r2SCAN+rVV10 predicts that the reaction Ga-O + HBr → Ga-Br + H-O of one molecule with one Ga-O bond in amorphous InGaZnO4 (at one 2 Å bond picked for a low transition state, with the attacked Ga bonded to 5 O, and the leaving O to 2 Ga and 2 In at angles of 93°, 100° and 121° to the bond, in the product) (remark: a learned potential made the glass; other bonds change too; the molecule falls apart with no barrier; the attacked bond doesn't fully break) has a Ga(attacked)–O(leaving) distance of 2.27 angstrom, an interatomic distance from the attacked Ga center to the Br of the reacting molecule of 2.90 angstrom, a Br(molecule)–H(transferred) distance of 2.09 angstrom and a distance of the transferred hydrogen atom from the leaving oxygen atom of 0.99 angstrom.